Pd2Au8Zn (space group C2/m); DFT-r2SCAN; resistivity times mean free path along worst axis 11.1 ×10⁻¹⁶ Ω m²
Ga5Al (space group P21/m); DFT-r2SCAN; resistivity times mean free path along worst axis 9.91 ×10⁻¹⁶ Ω m²
HfPd6Au (space group P4/mmm); DFT-r2SCAN; resistivity times mean free path along worst axis 14.5 ×10⁻¹⁶ Ω m²
Co7Ir3 (space group Amm2); DFT-r2SCAN; resistivity times mean free path along worst axis 10.5 ×10⁻¹⁶ Ω m²; spin polarisation of current -24 %
TaNi2Ru (space group P4/mmm); DFT-r2SCAN; resistivity times mean free path along worst axis 18.4 ×10⁻¹⁶ Ω m²; spin polarisation of current -6 %
Ru3AuAl4 (space group Pmmm); DFT-r2SCAN; resistivity times mean free path along worst axis 22.7 ×10⁻¹⁶ Ω m²
Sr3Pd8Bi (space group R3m); DFT-r2SCAN; resistivity times mean free path along worst axis 40.2 ×10⁻¹⁶ Ω m²
Y2Ni (space group Pnma); DFT-r2SCAN; resistivity times mean free path along worst axis 31.7 ×10⁻¹⁶ Ω m²
Au3Zn2 (space group Fdd2); DFT-r2SCAN; resistivity times mean free path along worst axis 14.7 ×10⁻¹⁶ Ω m²
Ta3W (space group P4/mmm); DFT-r2SCAN; resistivity times mean free path along worst axis 5.51 ×10⁻¹⁶ Ω m²
Mg2NiZn (space group Imm2); DFT-r2SCAN; resistivity times mean free path along worst axis 12.8 ×10⁻¹⁶ Ω m²
SrCaMg2Sn2 (space group P3m1); DFT-r2SCAN; resistivity times mean free path along worst axis 175 ×10⁻¹⁶ Ω m²
Ca2PtGa (space group R3m); r²SCAN+rVV10; resistivity times mean free path along worst axis 17.8 ×10⁻¹⁶ Ω m²
SrAu2Ga2 (space group P4/nmm); DFT-r2SCAN; resistivity times mean free path along worst axis 29.7 ×10⁻¹⁶ Ω m²
TiAl3 (titanium trialuminide) (space group I4/mmm); DFT-r2SCAN; resistivity times mean free path along worst axis 44.3 ×10⁻¹⁶ Ω m²
TaPd9In2 (space group P4/mmm); DFT-r2SCAN; resistivity times mean free path along worst axis 44.5 ×10⁻¹⁶ Ω m²